When ordered In0.25Ga0.75Se (space group Cm, monoclinic) is calculated with r2SCAN+D3(BJ), the average layer spacing d_avg is 8.154 Å.
We ran PBE+D3(BJ) on Ga3Se2S (space group Cm, monoclinic) and found that its average layer spacing d_avg is 7.869 Å.
We ran PBE+D3(BJ) on ordered Hf0.6Zr0.4S2 (space group C2/m, monoclinic) and found that its average layer spacing d_avg is 5.737 Å.
We ran PBE+D3(BJ) on NbWReS6 (space group Cm, monoclinic) and found that its average layer spacing d_avg is 6.013 Å.
When GaTaTe4 (space group P2/m, monoclinic) is calculated with PBE+D3(BJ), the average layer spacing d_avg is 6.230 Å.
We ran r2SCAN+D3(BJ) on Bi2Sb4Te9 (space group Cm, monoclinic) and found that its average layer spacing d_avg is 10.38 Å.
We ran PBE+D3(BJ) on ordered Sb2Se0.5S2.5 (space group Cm, monoclinic) and found that its average layer spacing d_avg is 9.120 Å.
We ran r2SCAN+D3(BJ) on ZrSn3S8 (space group P2/m, monoclinic) and found that its average layer spacing d_avg is 5.929 Å.
We ran PBE+D3(BJ) on SnSSe (space group Cm, monoclinic) and found that its average layer spacing d_avg is 5.924 Å.
We ran r2SCAN+D3(BJ) on ordered W0.5Mo0.5STe (space group Cm, monoclinic) and found that its average layer spacing d_avg is 6.580 Å.
We ran r2SCAN+D3(BJ) on ordered GaTe0.25Se0.75 (space group Cm, monoclinic) and found that its average layer spacing d_avg is 8.175 Å.
We ran r2SCAN+D3(BJ) on AgP2SbSe6 (space group C2, monoclinic) and found that its average layer spacing d_avg is 6.786 Å.
We ran PBE+D3(BJ) on HfSnS2Se2 (space group Cm) and found that its average layer spacing d_avg is 5.975 Å.
When TiVSnS6 (space group Cm, monoclinic) is calculated with PBE+D3(BJ), the average layer spacing d_avg is 5.505 Å.
When Bi3SbTe6 (space group Pm) is calculated with PBE+D3(BJ), the average layer spacing d_avg is 10.24 Å.
When WReS4 (space group Cm) is calculated with PBE+D3(BJ), the average layer spacing d_avg is 6.030 Å.